Simulation summary

Q: What does r2SCAN give for tetragonal ZrF₄ (remark: without LO-TO splitting)?
A: The highest-frequency Γ mode without LO–TO splitting is 631 cm^-1.